## LaRuSi [P4/nmm, tetragonal], (001) surface plane
r2SCAN results
remark: on (001), C next to La, H to La and Si
barrier to splitting gaseous CH4 in r2SCAN: 1.09 eV
barrier to splitting adsorbed CH4 in r2SCAN: 1.20 eV
transition-state energy for splitting CH4 in r2SCAN: 1.09 eV
energy of CH4's fragments side by side in r2SCAN: 0.26 eV

## (NO2)8(PClF5)(PF6)7 [Amm2, orthorhombic]
DD-r2SCANH results
computed band gap: 7.33 eV

## TaNi [Pmma, orthorhombic]
r2SCAN results
volume: 14.1 Å³/atom

## LiPdAl2 [Fm-3m, cubic], (110) surface plane
BEEF-vdW, on RPBE's structures results
adsorption energy of CO by BEEF-vdW: -0.60 eV

## CsRbBa3IrTa3O13 [Cmcm]
r2SCAN+rVV10 results
bulk modulus: 114 GPa

## Na16Lu8Bi8HTe32 [C2/m], no spin
r2SCAN+rVV10 results
volume: 30.8 Å³/atom

## NaMg7Hg23BS32 [Cm]
HSEsol results
computed band gap: 1.31 eV

## Zr4NbMo12SbO48 [P31m, trigonal]
r2SCAN+rVV10 results
net moment: 0.00 μB/atom